r2SCAN meta-GGA run on Mn2Pd3 (I4/mmm) finished: EFG tensor eigenvalue Vzz for Mn = -1.37 ×10²¹ V/m², η of the EFG at Mn = 0.36, magnitude of e²qQ/h at the Mn site = 10.9 MHz, highest Mn NQR frequency = 3.19 MHz
r²SCAN+rVV10 run on hexagonal BaZn (P6_3/mmc) finished: bulk modulus B0 = 14 GPa
r2SCAN meta-GGA run on tetragonal BaFeAsO (P4/nmm) finished: unscreened plasma energy of the conduction electrons = 1.80 eV, minimum Drude plasma frequency over polarization directions = 0.15 eV, ħω of the lowest plasmon = 10.95 eV, solar absorptance of an opaque sample = 71 %, T_lum (film thickness 10 nm) = 67 %, hyperbolic window width = 0.18 eV
r2SCAN meta-GGA run on orthorhombic TiFe2Pd6 (Fmmm) finished: mean Bader charge on titanium atoms = 1.59 e, mean Bader charge on iron atoms = 0.76 e, mean Bader charge on palladium atoms = -0.52 e
r²SCAN+rVV10 run on monoclinic C16H12Br2N2 (Cc) finished: heat of formation = 0.02 eV atom⁻¹
r2SCAN meta-GGA run on monoclinic TaNb3N (P2/m) finished: (ρλ)_max (worst transport axis) = 16.4 ×10⁻¹⁶ Ω m²
r2SCAN meta-GGA run on rhombohedral Sc4RuIr2Sn (R-3m) finished: volume-normalized absorption cross section of a small nanosphere in water (400–700 nm) = 16 μm²/μm³, volume-normalized absorption cross section of a small nanosphere in water (700–1350 nm) = 5.4 μm²/μm³
r2SCAN meta-GGA run on trigonal Ag3ZnAl6 (P-3m1) finished: optical reflectivity R at 450 nm = 81 %, optical reflectivity R at 550 nm = 82 %, optical reflectivity R at 633 nm = 83 %, optical reflectivity R at 650 nm = 83 %
r2SCAN meta-GGA run on monoclinic VPtGe (P2_1/m) (remark: With all its spins parallel, the crystal lies 104 meV per spin above this order in r2SCAN, which is far less than in the model. So its spins don't follow the model, and none of these values can be relied on) finished: site-averaged V spin moment (incl. induced contributions) = 1.51 μ_B
r²SCAN+U run on Tl2SrUF8 (Pmmm) finished: average Bader volume per Tl atom = 29.3 Å3, average Bader volume per Sr atom = 17.1 Å3, average Bader volume per U atom = 16.3 Å3, average Bader volume per F atom = 15.2 Å3
r²SCAN+rVV10 run on Cs4AgBr2Cl (P2/m) finished: average Bader volume per Cs atom = 41.7 Å3, average Bader volume per Ag atom = 52.8 Å3, average Bader volume per Br atom = 48.8 Å3, average Bader volume per Cl atom = 42.1 Å3
r2SCAN meta-GGA run on tetragonal RbK2Mg2F7 (I4/mmm) finished: VB1–VB2 splitting = 0.00 eV
r2SCAN meta-GGA run on CuAg3Au4 (I4/mmm) finished: optical reflectivity R at 450 nm = 44 %, optical reflectivity R at 550 nm = 72 %, optical reflectivity R at 633 nm = 89 %, optical reflectivity R at 650 nm = 91 %
r²SCAN+rVV10 run on Rb3LuP2 (Ibam) finished: VB1–VB2 splitting = 0.33 eV
r2SCAN meta-GGA run on monoclinic Ti6Ni5Ir (C2/m) finished: heat of formation = -0.47 eV atom⁻¹
HSE06 hybrid DFT run on orthorhombic MnInF3 (Ama2) finished: largest absolute integrated magnetization in any Mn atomic sphere = 4.11 μ_B
r²SCAN shifted to the HSE06 gap run on tetragonal Cs2Ce(AsO4)2 (I4_1/amd) finished: static index of refraction (electronic only) = 1.82, ε∞ = 3.30, real part of the complex refractive index at 589 nm = 1.90, long-wavelength Δn = 0.041, birefringence (λ = 589 nm) = 0.053, Abbe number = 10
r²SCAN+rVV10 run on monoclinic AgSbTe (C2/m) finished: optical reflectivity R at 450 nm = 53 %, optical reflectivity R at 550 nm = 51 %, optical reflectivity R at 633 nm = 49 %, optical reflectivity R at 650 nm = 48 %
r2SCAN meta-GGA run on CaNiIn5 (P4/mmm) finished: interband contribution to ε2 at 0.5 eV = 63, interband contribution to ε2 at 0.75 eV = 53, interband contribution to ε2 at 1 eV = 53, interband contribution to ε2 at 1.25 eV = 44, interband contribution to ε2 at 1.5 eV = 34, interband contribution to ε2 at 2 eV = 25
r²SCAN+rVV10 run on Ba5In2P6 (Pbam) finished: hole mass parallel to the c-axis = 0.34 m_0, hole effective mass along b = 1.8 m_0, hole effective mass along [100] = 34 m_0
r2SCAN meta-GGA run on orthorhombic SrCaGa4 (Imm2) finished: interband contribution to ε2 at 3 eV = 20, interband contribution to ε2 at 5 eV = 4.5
r2SCAN meta-GGA run on orthorhombic Ba2Bi2O7 (Imma) finished: modulus of elasticity in shear = 56.7 GPa, Young's modulus = 146 GPa, lateral contraction ratio ν = 0.28, ρ_calc = 7.39 g cm⁻³, hydrostatic bulk modulus = 112 GPa, universal anisotropy factor AU = 0.26
r2SCAN meta-GGA run on tetragonal ScHfP2 (I4_1/amd) finished: D(EF) with spin-orbit interaction = 0.34 per eV per atom, cohesive energy per atom with spin-orbit coupling (SOC) = 5.77 eV atom⁻¹
r2SCAN meta-GGA run on rhombohedral TiMoC2 (R3m) finished: mean Bader charge on titanium atoms = 1.78 e, mean Bader charge on molybdenum atoms = 1.37 e, mean Bader charge on carbon atoms = -1.58 e